Simulation summary

compound	system	method	remark	result
bare amorphous InGaZnO4	surface Ga atom (bonded to 4 O, and to Cl of the adsorbate; 1.9 Å below the adsorbate-free surface's top heavy atom) beside intact adsorbed BCl3, coverage 0.86 per nm²	HSE06 ΔSCF on r2SCAN+rVV10 geometries	its lab check passed, but had no case like this; one small patch, and a learned potential made the glass; partly dissociated, with a bond stretched by over 18%; its calibration, in a metal, may not carry over; at best metastable, as a reacted form is lower	binding energy E<sub>b</sub> of the gallium 2p3/2 level with respect to the vacuum level of the surface without adsorbates (calibrated to one measured line) 1123.79 eV
amorphous SiO<sub>2</sub> surface bearing 4.1 OH groups per nm²	tetrakis(ethylmethylamido)hafnium adsorbed, 1.45 nm² cell	rev-vdW-DF2//r2SCAN+rVV10	not checked against measurements; one patch of a glass that a learned potential made; the slab has a lower form	molecular ΔE<sub>ads</sub> (negative for binding) -1.33 eV
RuO<sub>3</sub>* → RuO<sub>2</sub>* + O* on Ru(0001) precovered with 3.9 C/nm²	1.02 nm² cell	optB88-vdW//rev-vdW-DF2	this method puts whole depositions too far uphill; the layer rearranges into a higher form than its reference, and a lower one may exist; an adsorbed state may be short-lived; the search may have missed a lower arrangement of the layer	ΔE<sub>rxn</sub> (species adsorbed separately) -0.67 eV
amorphous HfO2 with 6.7 OH per nm²	reaction O-H* + Hf(NMe2)4 → O-Hf(NMe2)3* + HNMe2 (Hf(NMe2)4 = tetrakis(dimethylamido)hafnium) at a full inhibitor layer of acetylacetone (enol) (bound by Hacac + OH* → C5H7O2* + H2O; 3.3 per nm²), less one molecule per cell,, 1.19 nm² cell, gas at 10 Pa	transition-state theory on r2SCAN+rVV10	not checked against measurements; a surface atom is drawn up, over an unknown barrier; an unconfirmed saddle; one patch of a glass that a learned potential made; with estimated vibrations	Arrhenius activation energy for reaction from the adsorbed state (250 °C) 1.37 eV; log10 of the forward prefactor in s⁻¹ at 250 °C, with the adsorbed state as the initial state 8.8; log k (base 10, k in s⁻¹) for the surface reaction from the adsorbed state at 250 °C -4.4; log10 k<sub>r</sub> (reverse reaction, k<sub>r</sub> in s⁻¹) at 250 °C 5.7; log10 of the probability of reaction per gas-surface collision at 250 °C -17.3
interstitial C near the SiO<sub>2</sub>/4H-SiC interfaces on both polar faces	2.2 Å into the amorphous SiO2 from interface 2, the C face, (000-1), of 4H-SiC against SiO2, bonded to 2 O + 1 Si at charge +2, bonded to 1 O + 2 Si at charge -2, Fermi level at the VBM of 4H-SiC, against graphite	HSE06	one site in one model; includes a wider rearrangement of the stack; not checked against measurements	formation energy (q = +1) 3.75 eV; formation energy (q = 0) 4.44 eV
Si	S–N complex (S<sub>Si</sub>–N<sub>i</sub>), charge +1, Cs symmetry, local vibrational mode: the 3rd highest of 3, mostly of atoms other than the defect's N and S	RPBE at r2SCAN's lattice	-	harmonic wavenumber for a supercell of 64 lattice sites with single-k-point sampling 586 cm^-1